Calculated properties

clausthalite (lead selenide), Y(Pb); r²SCAN+rVV10 with HSE06 band edges (remark: a further charge may be stable; this method missed its lab check); upper limit of the stable charge-state range: 1 e; lowest stable charge state: 0.00 e
otherwise uncovered (11-20) surface of InN, reaction H2O(g) + CH3* → OH* + CH4(g) (exchange with a surface group; the molecule's H atom bonds to the surface group's C atom, and the rest of the molecule stays on the surface) at a surface In atom, H bonded to a neighbouring N, A = 1.40 nm² per cell; r²SCAN+rVV10; change in activation energy on including ZPE, with the adsorbed state as the initial state: -0.13 eV; zero-point vibrational energy (ZPVE) correction to the TS energy, relative to the separated reactants: -0.03 eV; change in the pre-reaction adsorption energy on including ZPE: 0.10 eV; zero-point energy correction to the reaction energy from the separated reactants to the separated products: 0.03 eV
Zr/α-quartz SiO2(0001) (single adatom, bare siloxane-terminated surface); transition-state theory on rev-vdW-DF2 with r²SCAN+rVV10's prefactor (remark: the same calculation in r2SCAN+rVV10 missed its lab check on barriers); k_hop,2 per path, second-easiest direction (T = 25 °C): 6.5e+08 s⁻¹; k_hop,2 per path, second-easiest direction (T = 100 °C): 3.5e+09 s⁻¹; k_hop,2 per path, second-easiest direction (T = 250 °C): 2.4e+10 s⁻¹; k_hop,2 per path, second-easiest direction (T = 400 °C): 7.1e+10 s⁻¹
rhodium aluminide (RhAl) (No. 221), Pt diffusing by the vacancy mechanism, substitutional on the Rh site, paired with V_Rh; PBEsol on r²SCAN geometries (remark: the same calculation in r2SCAN missed its lab check; an upper bound); Q at fixed vacancy concentration: 3.36 eV
Ta2O5 (amorphous, 4.7 surface OH per nm²), O atom (in C6H17HfN2O; bonded to H and Hf; accepting 2 H bonds from O) of the adsorbed product of the step O-Hf(NEtMe)3* + H2O → O-Hf(NEtMe)2(OH)* + HNEtMe (earlier: Hf(NEtMe)4 binds at O-H and loses NEtMe as HNEtMe), at a coverage of 0.79/nm²; PBEsol ΔSCF on r²SCAN+rVV10 geometries (remark: its lab check passed, but had no case like this; one small patch, and a learned potential made the glass; the surface is metastable, as it has a lower form; the product may have lower forms); O 1s BE (vs. E_vac of the adsorbate-free surface, one-point calibration to experiment): 536.20 eV; O 1s core-level shift with respect to the substrate line: 0.85 eV
rutile titanium dioxide (No. 136), Cu(Ti), spin state with total moment 5 μB for defect charge +2 and 4 μB for defect charge +1, metastable form of the defect at charge +1; DD-r²SCAN + one-dimensional multiphonon theory with HSE06 coupling (remark: the same atoms are lower as another defect; depends on the cell's size; the host also self-traps holes; from an extrapolated curve; such values missed their lab check badly, and real capture can be far faster); hole-capture cross section of the +1 charge state at room temperature, direct multiphonon process: 1.3e-15 cm²
perovskite BaTiO3 with 2 Na for Ba and 2 Nb for Ti in 8 formula units, one quasi-random cell, stress-free; r²SCAN+rVV10 (remark: not checked against measurements); relative energy ΔE referenced to 0.75 perovskite BaTiO3 and 0.25 perovskite NaNbO3: 87.2 meV per formula unit
one adsorbed bismuth atom at a step with a triangular microfacet (B type) on the (111) surface of gold; transition-state theory on RPBE with r²SCAN+rVV10's prefactor (remark: the same calculation in r2SCAN+rVV10 missed its lab check on barriers; the prefactor is assumed, and may be tenfold off); kex,down per path (T = 25 °C): 1.2e+09 s⁻¹; kex,down per path (T = 100 °C): 5.3e+09 s⁻¹; kex,down per path (T = 250 °C): 2.8e+10 s⁻¹; kex,down per path (T = 400 °C): 7e+10 s⁻¹
bare WC(0001), ending in W, ordered monolayer of the thiol C12H26S (R-SH → RS* + ½ H2, R = dodecyl), 5.47 molecules per nm², 2 per cell; optB88-vdW on rev-vdW-DF2 geometries (remark: not checked against measurements); average reaction energy per adsorbate (uncoated surface and gas as reference, negative = favourable): -3.47 eV
amorphous oxide of In and Ga in the atomic ratio 1:5, O atom (neighbours Ga at 1.87 Å (which has 4 O), Ga at 1.93 Å (4 O), Ga at 1.95 Å (5 O); 2.26 Å from the defect) at an O vacancy (charge 0; the missing O was bonded to 1 In and 2 Ga; nearest metals Ga at 1.6 Å, Ga at 2.1 Å, In at 2.2 Å, Ga at 3.0 Å and Ga at 3.3 Å), 1 eV broadening, energies calibrated against the measured ZnO peak; r²SCAN with half a core hole (remark: such values missed their lab check; a learned potential made the glass); X-ray absorption onset E_onset at the O K edge (0.25 Mb criterion): 532.41 eV; center of gravity of the O K-edge absorption from 528 to 548 eV: 539.28 eV; 1st peak energy in O K-XANES (of 3 peaks): 535.0 eV; position of the 2nd of 3 oxygen K-edge absorption peaks: 537.1 eV; photon energy at the 3rd of 3 O K-edge absorption maxima: 540.1 eV
Ga(CH3)3···(CH3)2NNH2 reactant complex on the gas-phase protonolysis pathway to Ga(CH3N(CH3)NH)(CH3)2 + CH4, spin multiplicity 1; ωB97X-D3(BJ); distance between the Ga and C atoms whose bond is broken in the reaction: 2.00 Å; Mayer bond index of the Ga-C bond that the reaction cleaves: 1.00; distance between the H and N atoms whose bond is broken in the reaction: 1.01 Å; Mayer bond index of the H-N bond that the reaction cleaves: 0.98; Ga–N distance (bond formed in the reaction): 2.19 Å; Ga-N MBO (bond formed on reaction): 0.33
P diffusion along the coincidence interface of Cu(111) with Si-terminated 3C-SiC(111), matched at 13:9 surface cells, rotated by 13.9°, SiC strained by -1.4% and -1.4%; r²SCAN (remark: this method missed its lab check; an idealized interface); segregation energy from the energetically most favorable site in bulk copper (negative if exothermic): -0.94 eV
zinc-blende gallium phosphide, Cr(Ga), q = 0, S = 3/2, approximately C_3v symmetry; HSE06; total spin-up minus spin-down population of the Cr atoms: 3.31 electrons; total spin-up minus spin-down population of the Ga atoms: 0.10 electrons; total spin-up minus spin-down population of the P atoms: -0.41 electrons
gas-phase proton-transfer reaction ReCl5 + HI → ReCl4I + HCl; ωB97M-V//ωB97X-D3(BJ) (remark: this method missed its lab check on transition metals' reaction enthalpies; strong spin-orbit coupling is left out); enthalpy of reaction at 298 K: -11.2 kJ/mol; ΔrG(100 °C, 1 bar): -13.3 kJ/mol; ΔrG(200 °C, 1 bar): -13.7 kJ/mol; ΔrG(300 °C, 1 bar): -14.0 kJ/mol; ΔrG(400 °C, 1 bar): -14.2 kJ/mol
carbon (C) (No. 227), B(C)-O(C) pair, charge -2, spin 1/2, about C1 symmetry, nucleus: C with 4 C at 1.53 to 1.55 Å, 2.33 Å from the atom with the most spin, the higher in isotropic coupling's size of 2 such; r²SCAN on HSE06 geometries (remark: in a test radical the isotropic part was over 25% off the all-electron value); isotropic ¹³C hyperfine coupling constant: 49.7 MHz; ¹³C anisotropic hyperfine parameter b (A∥ = a + 2b): 3.91 MHz
lone Al adatom on an Ti-doped Al(111) surface (1/4 of top-layer sites substituted); r²SCAN+rVV10 (remark: the added element's arrangement is assumed); shortest distance to an Al atom at the most stable adsorption site: 2.68 Å; elevation above the unadsorbed surface's outermost atom at the energetically lowest site: 1.98 Å; magnitude of the adatom's Hirshfeld magnetic moment (spin only) at the lowest-energy site: 0.00 Bohr magnetons